According to DFT (PBEsol), a TiWTaC3(11-20) slab (space group P3m1) (9.2 Å thick) has a mean nearest-neighbour (NN) spacing of 2.094 Å, a film thickness (nucleus to nucleus) of 7.865 Å and a smallest interatomic separation of 2.007 Å.
At the DFT (PBE) level, the (0001) surface of Co2AlSi2 (space group P-3m1) (13.9 Å film) shows a mean nearest-neighbour (NN) spacing of 2.320 Å, a film thickness (nucleus to nucleus) of 12.39 Å and a smallest interatomic separation of 2.254 Å.